Computed values

crystal	functional	remark	separation energy per unit area [J m⁻²]
two-layer GaSiTe3	r²SCAN+rVV10	this method failed a lab check: work of separation	0.272